DFT results

Within r2SCAN on HSE06 geometries, Li on Zn's site next to Zn on Ga's site in InGaZnO4 (space group P2/m) (Ga and Zn ordered in rows, charge +1, spin 3/2, about C1 symmetry, nucleus: Zn with 4 O at 1.94 to 1.98 Å, 6.26 Å from the atom with the most spin) is found to have a ⁶⁷Zn electric quadrupole coupling e²qQ/h of -7.09 MHz and a net spin within the atom's Voronoi cell of 0.037 electrons.
Within DD-PBE0 on HSE06 geometries, Ag on Zn's site next to Al on Zn's site in wurtzite ZnO (space group P63mc) (charge +1, spin 1/2, about C1 symmetry, nucleus: Zn with 4 O at 1.96 to 1.98 Å, 3.15 Å from the atom with the most spin) (remark: the sign means little, as η is near 1) is found to have a ⁶⁷Zn electric quadrupole coupling e²qQ/h of -4.46 MHz.